Computed values

When Ca2PtP [Amm2] is calculated with DFT-PBEsol, the lowest optical-branch frequency at the BZ center (negative for an imaginary mode) is 81.12 1/cm, the electron-phonon coupling constant λ is 0.493 and the 300 K electron mean free path is 4.176 nm.
We ran r2SCAN+D3(BJ)-ATM on cubic Fr$_2$LuAgBr$_6$ [Fm$\bar{3}$m, cubic] (-0.75% [110] uniaxial strain) and found that its lowest optical-branch frequency at the BZ center (negative for an imaginary mode) is 24.32 1/cm, its mean clamped-ion dielectric constant is 3.483 and its direction-averaged n(0) is 1.866.
We ran vdW-DF2 on orthorhombic Mg$_3$Hf$_2$TiIr$_3$Ga$_3$ [Imm2, orthorhombic] (ε$_{biax}$ = +3.6% in the (001) plane) and found that its calculated direct band gap is 0.848 eV.
When cubic Cu$_6$AsN [Fm$\bar{3}$m, cubic] is calculated with DFT (r2SCAN), the electron band mass is 0.27 m0.
When KLi2BiS4 [I-42m] is calculated with r2SCAN+D4 (remark: doubtful: it includes the strain energy of another functional's geometry), the enthalpy of formation is -0.94 eV/atom.
We ran rVV10 on rhombohedral LaH$_2$I [R$\bar{3}$m, rhombohedral] (+1.5% [11$\bar{2}$0]/[1$\bar{1}$00] shear strain) and found that its lowest optical-branch frequency at the BZ center (negative for an imaginary mode) is 36.27 1/cm.
We ran DFT-PBEsol on tetragonal RbCaH$_2$F [P4/mmm, tetragonal] (+0.8% [100] uniaxial strain) and found that its lowest optical-branch frequency at the BZ center (negative for an imaginary mode) is 61.99 1/cm, its mean clamped-ion dielectric constant is 2.889 and its direction-averaged n(0) is 1.700.
When RbLi2P [R-3m] is calculated with DFT-PBEsol, the density is 2.338 g/cc, the ⟨d$_{NN}$⟩ is 2.672 Å, the cell parameter a is 4.313 Å, the c-axis lattice parameter is 17.24 Å and the mean distance between the phosphorus site and the 6 closest atoms is 2.507 Å.